{"formula": "TiNi₆Pt₄ZnAl₈", "sg": "P4mm", "xc": "DFT (r2SCAN)", "volumetric mass density [g/cm³]": 9.44, "formation energy with respect to competing phases [meV/atom]": 36, "cohesive energy (E_coh) [eV per atom]": 5.05, "total density of states (TDOS) at E_F [per eV per atom]": 0.47}
{"formula": "Cs4Mg3Cd3Te8", "sg": "I222", "xc": "r²SCAN+rVV10", "K_0 [GPa]": 20}
{"formula": "U2ZrN3", "sg": "P-3m1", "xc": "DFT (r2SCAN)", "shear modulus [GPa]": 121, "Young's modulus E [GPa]": 305}
{"formula": "TlInTeO₆", "sg": "P321", "xc": "r²SCAN+rVV10", "shear modulus [GPa]": 53, "Young's modulus E [GPa]": 142}
{"formula": "PdRuSbTe₃", "sg": "Pca2₁", "xc": "r²SCAN+rVV10", "shear modulus [GPa]": 56, "Young's modulus E [GPa]": 142}
{"formula": "CuSc5Hf2Ta8O32", "sg": "C2", "xc": "hybrid DFT (HSE06)", "formation energy per atom [eV per atom]": -3.2}
{"formula": "CuAlSi₂N₄", "sg": "I4̄", "xc": "DD-RSH-CAM with spin-orbit coupling", "offset of the lowest direct gap above the band gap calculated with DD-RSH-CAM [eV]": 0.62}
{"formula": "MnSi2(P2O7)3", "sg": "P21/c", "xc": "r²SCAN+U", "shear modulus [GPa]": 84, "Young's modulus E [GPa]": 186}
{"formula": "NiCuGe₂ (102) surface", "sg": "Pmma", "case": "ISPIN = 1", "xc": "DFT (r2SCAN)", "WF [eV]": 4.6}
{"formula": "SrAcAlTiO₆", "sg": "R3m", "xc": "hybrid DFT (HSE06)", "formation energy per atom [eV per atom]": -3.3}
{"formula": "Cu₂Al (112̄2) surface", "sg": "P6₁22", "xc": "DFT (r2SCAN)", "surface energy [J/m²]": 1.5}
{"formula": "Zr₆C₅O", "sg": "C2/m", "xc": "DFT (r2SCAN)", "shear modulus [GPa]": 173, "Young's modulus E [GPa]": 413}